First-principles data

With HISS, we obtain for a Be_{Si} center in 3C-SiC (F4̄3m) (net spin 1 μB at charge -1 and 0 μB at charge -2) (remark: from an extrapolated curve; such barriers missed their lab check, and real ones can be far lower) an Eb,p (classical, CC diagram, q = -2 before capture) of 0.44 eV.

Calculations on a Br_{O} center in bixbyite In₂O₃ (Ia3̄) (net spin 1 μB at charge +2 and 0 μB at charge +1) with HSE (remark: such barriers missed their lab check, and real ones can be far lower) yield a classical electron capture barrier at charge +2 from the configuration coordinate diagram of 0.17 eV.